Calculated properties

| Formula | Symmetry | Case | Method | Remark | E$_{surf}$ [J/m2] | lab value |
|---|---|---|---|---|---|---|
| sodium metagallate (NaGaO$_2$) | I-42d, #122 | (110)-oriented surface, 3.7 Å thick film | PBEsol | - | 0.70 | - |
| CoPt$_2$ | I4/mmm, #139 | (100)-oriented surface, 4.0 Å thick film | HSE06 | doubtful: it includes the strain energy of another functional's geometry | 1.99 | - |
| Sc6TeO12 | R-3 | (11-20) surface, 9.2 Å film | TM | doubtful: it includes the strain energy of another functional's geometry | 1.53 | - |
| V3AsN | Cmcm | (110) surface, 11.7 Å film | r²SCAN | doubtful: the cells may differ in a second way, such as a distortion that only some of them made, so their differences needn't come from the stated change | 1.84 | - |
| Ca$_2$AgIn | Pmma, #51 | (001)-oriented surface, 10.5 Å thick film | MS1 | doubtful: it includes the strain energy of another functional's geometry | 0.71 | - |
| FeCo$_2$B | Pnma, #62 | (010)-oriented surface, 13.0 Å thick film | MACE-MPA-0 (machine-learned potential) | - | 2.87 | - |
| Ta$_4$Nb$_3$ | R-3m, #166 | (0001)-oriented surface, 19.8 Å thick film | LDA | doubtful: it includes the strain energy of another functional's geometry | 2.87 | - |
| NaLaSe$_2$ | R-3m, #166 | (11-20)-oriented surface, 13.0 Å thick film | LDA | doubtful: it includes the strain energy of another functional's geometry | 0.80 | - |
| FePd$_3$ | R-3m, #166 | (11-20)-oriented surface, 8.2 Å thick film | r²SCAN | - | 1.82 | - |
| IrPt8 | I4/mmm | (110) surface, 17.6 Å film | HSE06 | doubtful: it includes the strain energy of another functional's geometry | 1.93 | - |
| Ca2MgRh3 | P63/mmc | (10-10) surface, 14.2 Å film | PBEsol | - | 1.34 | - |
| zinc telluride (ZnTe) | - | (110)-oriented surface, 8.6 Å thick film | PBEsol | - | 0.33 | surface energy 0.56 J/m² ((110) face, fracture energy, fracture experiments) |
| MgHgS2 | Pna21 | (100) surface, 7.1 Å film | r²SCAN | - | 0.39 | - |
| Ta$_2$Ni$_3$ | P4/nmm, #129 | (110)-oriented surface, 8.9 Å thick film | EAM (force field) | - | 1.98 | - |
| TlCdSb | Pnma | (010) surface, 9.9 Å film | r²SCAN+SOC | - | 0.33 | - |
| Sc5PdGa4 | P4/mmm | (110) surface, 9.4 Å film | r²SCAN+SOC | doubtful: it includes the strain energy of another functional's geometry | 1.29 | - |